Hf₂Zr₂NbN₅ in R3m, Ti substituting for Zr (Ti_Zr) (site 2 of 2), 25% Ti
functional: r2SCAN+SOC
D(E) averaged from about 0.4 eV below to about 0.4 eV above E_F: 0.341 states/eV per atom

ordered Hf₀.₂Ti₀.₈N in R3̄m, S substituting for N (S_N) (site 3 of 3), 20% S
functional: GGA-PBE
D(E) averaged from about 0.4 eV below to about 0.4 eV above E_F: 0.507 states/eV per atom

Ir₂PtPdSi₄ in Pm
functional: MS2
D(E) averaged from about 0.4 eV below to about 0.4 eV above E_F: 0.165 states/eV per atom

Hf₆CN₅ in P3̄m1, O substituting for N (O_N) (site 1 of 3), 1 in 15
functional: GGA-PBE
D(E) averaged from about 0.4 eV below to about 0.4 eV above E_F: 0.269 states/eV per atom